Simulation summary

a-InGaZnO4 surface at a coverage of 6.9 OH/nm², band of the Ga-O stretch of OH bonded to Ga (one mode per cell) at the reacting site before the step O-SiH2(NHtBu)* + H2O → O-SiH2(OH)* + tBuNH2 (earlier: SiH2(NHtBu)2 binds at O-H and loses NHtBu as tBuNH2), slab model with a cell area of 1.2 nm² by r2SCAN+rVV10 (remark: not checked against measurements; one small patch, and a learned potential made the glass) => IR intensity per cell with the field normal to the surface 10 km/mol
amorphous In-Ga-Zn oxide (In:Ga:Zn = 1:3:6), O atom (bonded to 2 Ga and 1 Zn; 2.89 Å from the defect) at an O vacancy holding one H (charge -1; as H on metal; the missing O was bonded to 2 Ga and 2 Zn; nearest metals Zn at 1.8 Å, Zn at 2.2 Å, Ga at 2.7 Å, Ga at 3.1 Å and Ga at 3.4 Å) by HSE06 on r2SCAN geometries (remark: such values missed their lab check; a learned potential made the glass; it may ionize in a larger cell; metals trap two of the electrons, and in HSE06 such forms are almost never as stable as charge +1) => ¹⁷O C_Q 5.31 MHz
(110)-oriented silicon in which every top surface atom carries one H atom, etch step (*Si)SiF3 + HF(g) + NH3(g) → *SiH + NH3(g) + SiF4(g) (HF breaking the last Si-Si back bond, with NH3 as the proton's relay; once the site has reacted with 2 HF), lateral cell size: 1.25 nm² by HSE06-D3(BJ)//r2SCAN+rVV10 with a CCSD(T) cluster correction (remark: r2SCAN+rVV10 missed its lab check on barriers) => E(TS) − E(adsorbed reactants) 0.61 eV
interstitial O near the monoclinic HfO2(001)/amorphous SiO2 interface, 2.1 Å into the monoclinic HfO2 from interface 1, bonded to 1 O at charge +2, bonded to 1 Hf + 2 Si at charge -2 by HISS (remark: one site in one model; a metastable level in HSE06; includes a wider rearrangement of the stack; the defect moves or rebonds away from this site; not converged with the cell's size; the same calculation in HSE06 missed its lab check) => (0/-1) charge transition level above the VBM of monoclinic HfO2 3.25 eV, (-1/-2) charge transition level above the VBM of monoclinic HfO2 2.46 eV